[SevenNet-l3i5 (machine-learned potential)] cubic ZnRhTe (F-43m, #216): polycrystalline longitudinal sound velocity = 4.106 km/s, isotropic aggregate V_S = 1.667 km/s, Debye temperature from elastic wave velocities = 209.0 K
[r²SCAN] tetragonal FeRhAl2 (P4/mmm, #123): polycrystalline longitudinal sound velocity = 6.898 km/s, isotropic aggregate V_S = 3.846 km/s, Debye temperature from elastic wave velocities = 551.8 K
[SevenNet-0 (machine-learned potential)] cubic LiNi2 (Fd-3m, #227): polycrystalline longitudinal sound velocity = 6.093 km/s, isotropic aggregate V_S = 2.913 km/s, Debye temperature from elastic wave velocities = 427.0 K
[rVV10] TaMnPt6 (P4/mmm): polycrystalline longitudinal sound velocity = 4.372 km/s, isotropic aggregate V_S = 2.276 km/s, Debye temperature from elastic wave velocities = 300.8 K
[GFN1-xTB (tight binding)] Nb (Im-3m): polycrystalline longitudinal sound velocity = 4.265 km/s, isotropic aggregate V_S = 2.109 km/s, Debye temperature from elastic wave velocities = 263.7 K [lab value: longitudinal speed of sound = 4.92 km/s (polycrystal, 293 K), transverse speed of sound = 2092 m/s (293 K), Debye temperature = 275 K (bcc, calorimetric, approximate)]
[GGA-PBEsol] monoclinic Mg3Y2Lu2Co2 (C2/m, #12), C2/m order with 75% unlike pairs: polycrystalline longitudinal sound velocity = 3.796 km/s, isotropic aggregate V_S = 2.067 km/s, Debye temperature from elastic wave velocities = 243.8 K
[GGA-PBEsol] monoclinic Ag2CdSiS2Se2 (C2, #5): polycrystalline longitudinal sound velocity = 3.975 km/s, isotropic aggregate V_S = 1.789 km/s, Debye temperature from elastic wave velocities = 210.8 K
[MACE-MPA-0 (machine-learned potential)] cubic YPtSn (F-43m, #216): polycrystalline longitudinal sound velocity = 3.066 km/s, isotropic aggregate V_S = 1.353 km/s, Debye temperature from elastic wave velocities = 155.2 K
[PET-OMAD-S+D3(BJ) (machine-learned potential)] cubic Ti4IrRh3As4 (P-43m, #215): polycrystalline longitudinal sound velocity = 5.354 km/s, isotropic aggregate V_S = 2.512 km/s, Debye temperature from elastic wave velocities = 333.2 K
[CHGNet 0.3.0 (machine-learned potential)] rock-salt HfN (Fm-3m): polycrystalline longitudinal sound velocity = 4.738 km/s, isotropic aggregate V_S = 1.810 km/s, Debye temperature from elastic wave velocities = 269.8 K [lab value: Debye temperature = 291 K (NaCl type, 298 K, diffraction, X-ray Debye-Waller factors)]
[PET-OMAD-S (machine-learned potential)] Ba2ZnMoO6 (Fm-3m): polycrystalline longitudinal sound velocity = 5.591 km/s, isotropic aggregate V_S = 2.921 km/s, Debye temperature from elastic wave velocities = 412.0 K
[GGA-PBEsol] orthorhombic Ni2Pt7 (Fmmm, #69): polycrystalline longitudinal sound velocity = 4.495 km/s, isotropic aggregate V_S = 2.167 km/s, Debye temperature from elastic wave velocities = 300.0 K
[PET-MAD-S 1.6 (machine-learned potential)] cubic V12PbAs3 (Fm-3, #202): polycrystalline longitudinal sound velocity = 6.357 km/s, isotropic aggregate V_S = 3.563 km/s, Debye temperature from elastic wave velocities = 494.4 K
[PET-OMat-S (machine-learned potential)] cubic UPt4Cd (F-43m, #216) (remark: not the ground state): polycrystalline longitudinal sound velocity = 3.984 km/s, isotropic aggregate V_S = 2.134 km/s, Debye temperature from elastic wave velocities = 269.1 K
[PET-OMAD-S (machine-learned potential)] cubic La3RuSi (Pm-3m, #221): polycrystalline longitudinal sound velocity = 3.406 km/s, isotropic aggregate V_S = 1.420 km/s, Debye temperature from elastic wave velocities = 153.2 K
[GGA-PBEsol] antifluorite Mg2Ge (Fm-3m): polycrystalline longitudinal sound velocity = 5.947 km/s, isotropic aggregate V_S = 3.721 km/s, Debye temperature from elastic wave velocities = 439.3 K [lab value: Debye temperature = 363 K (300 K)]
[SevenNet-0 (machine-learned potential)] cubic TiTaW4 (F-43m, #216): polycrystalline longitudinal sound velocity = 4.431 km/s, isotropic aggregate V_S = 1.871 km/s, Debye temperature from elastic wave velocities = 242.9 K
[HSE] cubic TiPtPb (F-43m, #216): polycrystalline longitudinal sound velocity = 4.165 km/s, isotropic aggregate V_S = 2.051 km/s, Debye temperature from elastic wave velocities = 250.6 K
[HSE] orthorhombic Hf2ZrVN4 (Pmmm, #47): polycrystalline longitudinal sound velocity = 6.936 km/s, isotropic aggregate V_S = 4.114 km/s, Debye temperature from elastic wave velocities = 605.5 K
[PET-OMat-S (machine-learned potential)] cubic LuMn6Se8 (Fm-3m, #225) (remark: not the ground state): polycrystalline longitudinal sound velocity = 3.488 km/s, isotropic aggregate V_S = 1.608 km/s, Debye temperature from elastic wave velocities = 174.1 K
[r²SCAN] orthorhombic MnPbSb2O8 (Cmmm, #65): polycrystalline longitudinal sound velocity = 5.792 km/s, isotropic aggregate V_S = 3.064 km/s, Debye temperature from elastic wave velocities = 438.5 K
[r²SCAN] MnAu5Sb (P4/mmm): polycrystalline longitudinal sound velocity = 3.153 km/s, isotropic aggregate V_S = 1.268 km/s, Debye temperature from elastic wave velocities = 158.9 K
[MACE-MPA-0 (machine-learned potential)] cubic ZrRuFeAl (F-43m, #216): polycrystalline longitudinal sound velocity = 6.068 km/s, isotropic aggregate V_S = 3.406 km/s, Debye temperature from elastic wave velocities = 457.1 K
[PET-OMat-S (machine-learned potential)] cubic TaNi3 (Pm-3m, #221), on the lattice of TaRh3: polycrystalline longitudinal sound velocity = 3.421 km/s, isotropic aggregate V_S = 1.629 km/s, Debye temperature from elastic wave velocities = 222.5 K